A substitutional nickel atom in silicon-I (charge -2, spin 1, about C3v symmetry, nucleus: Si with 4 Si at 2.35 to 2.36 Å, 6.02 Å from the atom with the most spin, mean of 3 alike) was studied in PBEsol on HSE06 geometries (remark: the isotropic part lacks core polarization), where its isotropic HFCC of ²⁹Si equals -3.21 MHz and its silicon-29 dipolar hyperfine coupling constant (A∥ − A$_{iso}$)/2 equals -1.00 MHz.
Within PBEsol ΔSCF on r2SCAN+rVV10 geometries, an F atom (in C2F3O2; bonded to C; one of 2 alike) of reacted CF3COOH (split into C2F3O2 (on Al) and H (on O)) on clean α-Al$_2$O$_3$(0001) surface (adsorbate coverage of 0.73 per nm²) (remark: not checked against measurements; other products may be lower) is found to have a F 1s core-level shift (CLS) from the line of F bound to C in gas-phase CF$_3$COOH of -0.60 eV.
Vacancy-mediated migration of ruthenium in CoSi$_2$ (cobalt disilicide) (Fm$\bar{3}$m, no. 225) (replacing cobalt, with a cobalt-site vacancy as its partner) was studied in PBEsol on r2SCAN geometries (remark: not checked against measurements; an upper bound; activation energies built on it missed their lab check), where its migration energy for three-dimensional diffusion equals 2.23 eV and its E$_{saddle}$,max (solute hops) − E$_{min}$ (solute–vacancy pair) equals 2.21 eV.
Within HSE06 on r2SCAN+rVV10 geometries, La_Hf at the head-to-tail 90° (011) DW in o-Hf$_{0.5}$Zr$_{0.5}$O$_2$ (Pca21) (a twin that exchanges b and c, by the operation (a,c,b), cations ordered in planes that alternate along a, charge -1, defect at (0, 0, 0) of the non-polar parent's cell, one defect per 75 Å² of wall) (remark: not checked against measurements; the periodic cell distorts the wall's potential step; the wall slides freely from some places; uncorrected for its images' field, which can attract the wall) is found to have an energy of attraction between the defect and the domain wall (negative if they repel) of 0.166 eV.
polar orthorhombic (Pca21) HfO2 with Y on 6.25% of the cation sites, Si on 3.12% of the cation sites and compensating vacancies on 1.56% of the O sites (stress-free, one quasi-random Hf29Y2SiO63 cell, uniform polarization reversal with the polar and spacer layers swapping roles) was studied in DFT-LDA (remark: not checked against measurements; includes an atom's hop to another site), where its energy offset of the reversed-polarization state from the starting state, without dopant migration equals 22.9 meV per formula unit and its half of the polarisation reversal 2P_s along the c-axis equals 47.3 μC cm⁻².
Within r2SCAN+rVV10//rev-vdW-DF2, cyclo-CH(O)CHCHCHCH adsorbed on Mo(321) (remark: the same calculation in rev-vdW-DF2 missed its lab check) is found to have a formation energy w.r.t. H$_2$O(g) + CH$_4$(g) + H$_2$(g) of 3.61 eV.
A C atom (bonded to 3 H and Ga, and to Ru of the surface; one of 3 alike) of intact adsorbed GaMe3 on bare Ru(0001) (coverage 0.99 per nm²) was studied in PBEsol ΔSCF on r2SCAN+rVV10 geometries (remark: its lab check passed, but had no case like this; at best metastable, as a reacted form is lower), where its C 1s core-level binding energy relative to E$_F$ (calibrated against one experimental peak) equals 283.47 eV.
Within r2SCAN meta-GGA, polar orthorhombic (Pca21) HfO2 with Zr on 50% of the cation sites, with the dopants filling adjacent cation planes in turn, normal to the polar phase's b axis (stress-free, Hf16Zr16O64 cell) is found to have a lattice parameter a of 5.266 Å, a lattice constant b of 5.051 Å and a c lattice parameter of 5.078 Å.
the gas-phase ion-pair formation e⁻ + tBu → Me2C=CH2⁺ + H⁻ + e⁻ (parent molecule: tert-butyl radical) was studied in B2GP-PLYP-D3(BJ)//ωB97X-D3(BJ) (remark: not checked against measurements), where its 0 K thermochemical threshold energy equals 9.96 eV.
A C atom (in C6H6N; bonded to N and 2 C, and to Y of the surface) of the adsorbed product of the step OH* + aniline → NHPh* + H2O on hydroxylated bixbyite Y2O3(111), with 3.1 bridging OH per nm² (coverage 0.52 per nm²) was studied in PBEsol ΔSCF on r2SCAN+rVV10 geometries (remark: its lab check passed, but had no case like this; the product may have lower forms), where its C 1s XPS peak position on a binding-energy scale zeroed at the adsorbate-free surface's vacuum level and calibrated with one measured line equals 289.90 eV.
Within r2SCAN + a wind-force scattering model, the exchange of a host Ni atom with a neighboring Ni vacancy in NiSi (nickel monosilicide) (Pnma, no. 62) (hop length 2.69 Å, hop vector (-0.02, -0.5, -0.38) in units of the lattice vectors a, b, c) (remark: this method missed its lab check; its sign is often wrong in transition metals) is found to have an electron-wind parameter K = ρZ_wind for I ∥ jump vector, counted negative when the wind drives the atom along the electron flow of -183 μΩ·cm, a K (= Z*$_w$·ρ, I ∥ b, negative along the electron flow) of -301 μΩ·cm and an electron-wind coefficient K = Z*$_{wind}$ ρ for current along c (negative for a push along the electron flow) of -109 μΩ·cm.
Within transition-state theory on optB88-vdW//r2SCAN+rVV10, the reaction O-H* + TaCl5 → O-TaCl4* + HCl on methylated a-SiO$_2$ (SiOCH model) with 2.8 Si-CH$_3$ and 1.4 OH per nm² (surface cell area 1.45 nm², p = 10 Pa) (remark: r2SCAN+rVV10 missed its lab check on sticking probabilities; one patch of a glass that a learned potential made; the slab may have a lower form) is found to have a log10 of net reaction events per site per second at 150 °C, disregarding competing reactions of 4.0, a log10 of net reaction events per site per second at 250 °C, disregarding competing reactions of 3.5, a log10 of net reaction events per site per second at 350 °C, disregarding competing reactions of 2.9 and a log10 of net reaction events per site per second at 450 °C, disregarding competing reactions of 2.4.
Within r2SCAN meta-GGA, an O atom (bonded to 2 In and 1 Ga; 3.18 Å from the defect) at interstitial H (charge -1; as a hydroxyl; nearest metals In at 2.4 Å, Ga at 2.5 Å, In at 2.5 Å, In at 2.7 Å and Ga at 3.0 Å) in amorphous InGaO_x (In/Ga = 1/1) (remark: such values missed their lab check; a learned potential made the glass; metals trap two of the electrons, and in HSE06 such forms are almost never as stable as charge +1; includes a lasting rearrangement of the glass) is found to have a ¹⁷O quadrupole coupling C_Q (eQV_zz/h) of 5.10 MHz and an asymmetry parameter of the nuclear quadrupole interaction of 0.44.
An inhibitor layer of diethyl disulfide (bound by Et2S2 → 2 C2H5S*) on TiN (100), bare (lateral cell area: 1.78 nm²) was studied in rev-vdW-DF2//r2SCAN+rVV10 (remark: r2SCAN+rVV10 missed its lab check on layers' densities and losses; its electronic state is in doubt), where its reaction energy per additional molecule on increasing the coverage from 2.2 to 2.8 nm⁻² equals -2.14 eV and its reaction energy per additional molecule on increasing the coverage from 2.8 to 3.4 nm⁻² equals -0.23 eV.
rearranged bare monoclinic HfO$_2$(001) after adsorption of 2.8 HBr/nm² (lateral cell area of 1.05 nm²) was studied in RPBE//r2SCAN+rVV10, where its modification-induced vacuum level shift, measured against the potential deep inside the slab equals 0.24 eV.
Within HSE06 hybrid DFT, an adatom of Ti on free-standing monolayer PdS2 (pentagonal) is found to have a stable charge state at midgap Fermi level of 0.00 e, a most positive stable charge state of 0.00 e and a most negative stable charge state of -1 e.
Within DFT (PBEsol), the polar Pca2₁ phase of Hf$_{0.5}$Zr$_{0.5}$O$_2$ with 6.25 cat.% Be and compensating vacancies on 3.12% of O sites (zero stress, one Hf$_{15}$Zr$_{15}$Be$_2$O$_{62}$ special quasirandom structure (SQS)) (remark: not checked against measurements) is found to have a theoretical band gap (counting any defect levels) of 3.92 eV.
the Ag monomer at an A step (square microfacet) on Co(0001) was studied in transition-state theory on RPBE (remark: the same calculation in r2SCAN+rVV10 missed its lab check on barriers), where its hopping rate per path for step descent at 25 °C equals 370000 s⁻¹, its hopping rate per path for step descent at 100 °C equals 7.2e+06 s⁻¹, its hopping rate per path for step descent at 250 °C equals 2.1e+08 s⁻¹ and its hopping rate per path for step descent at 400 °C equals 1.4e+09 s⁻¹.
Within HSE06 hybrid DFT, a substitutional nitrogen atom in diamond (carbon) (charge 0, spin 1/2, about C3v symmetry, nucleus: C with 3 C at 1.48 Å, with the most spin) is found to have a ¹³C isotropic hyperfine parameter a$_{iso}$ of 197 MHz, a b(¹³C) (where A∥ = a + 2b) of 68.6 MHz, a Voronoi spin population of the atom of 0.579 electrons, a l = 0 projected spin population in the atom's PAW sphere of 0.039 electrons and a l = 1 component of the spin population in the atom's PAW sphere of 0.375 electrons.
A zirconium atom occupying an indium lattice site in zinc-blende indium phosphide (1E20 defects/cc, defect charge +1, free-carrier scattering off) was studied in PBEsol (partly with r2SCAN force constants) + T-matrix and Boltzmann transport (remark: the same calculation in r2SCAN missed its lab check on dopants that give free carriers; the defect's scattering is probably a little low), where its κ$_{lat}$ at 300 K with the defect modeled as a pure force-constant perturbation equals 23.6 W m⁻¹ K⁻¹.
A surface Ir atom (bonded to 9 Ir, and to 2 C of the adsorbate; 0.1 Å above the adsorbate-free surface's top heavy atom; one of 2 alike) beside intact adsorbed pyridine on clean Ir(111) (adsorbate coverage of 0.98 per nm²) was studied in RPBE ΔSCF on r2SCAN+rVV10 geometries (remark: its lab check passed, but had no case like this), where its Ir 4f7/2 core-level binding energy relative to E$_F$ (calibrated against one experimental peak) equals 60.62 eV and its ΔE$_B$(Ir 4f7/2) relative to the substrate line equals -0.19 eV.
the reaction HCOOH* → HCO* + OH* on Rh(111) precovered with 9.9 CO per nm² (1.01 nm² cell) was studied in harmonic transition-state theory on RPBE//rev-vdW-DF2 (remark: the barrier may be too high, as the path starts above the reactants' lowest state), where its base-10 logarithm of the per-site reverse rate constant in s⁻¹ at 300 °C and unit coverages equals 7.1 and its log10 of the reactive sticking probability at 300 °C, assuming no blocking by the layer equals -24.1.
Within RPBE on rescaled r2SCAN geometries, an isolated 1.07 nm thick (111) slab of NiAl (nickel monoaluminide) (Pm$\bar{3}$m, no. 221) (thickness 13 atomic layers, two Al-terminated surfaces, plus an ordered top-side H adlayer, areal density 7.1 at./nm², T = 300 K, I ∥ [1$\bar{2}$1]) (remark: not checked against measurements) is found to have a ballistic Landauer conductance per width of 10.6 G₀/nm, a ballistic conductance per unit cross-sectional area of 0.751 ×10¹⁵ S/m², a specific ballistic conductance (G/A) divided by its bulk value of 0.740, an electrical conductivity normalized to the bulk value for the same constant relaxation time of 0.529 and a G$_{bal}$/G$_{bal}$,clean along the same crystal direction of 1.07.
The reaction MoO2Cl2 → MoO2Cl* + Cl* at a full inhibitor layer of butanethiol (bound by BuSH + OH* → C4H9S* + H2O; 5.2 per nm²) on a-InGaZnO$_4$ with a surface OH coverage of 6.9 per nm² (lateral cell area: 1.16 nm²) was studied in optB88-vdW//r2SCAN+rVV10 (remark: not checked against measurements; an unconfirmed saddle; one patch of a glass that a learned potential made; the slab has a lower form), where its ΔE$_{TS}$ (vs. separated reactants) equals 0.22 eV and its energy barrier with respect to the adsorbed state equals 0.76 eV.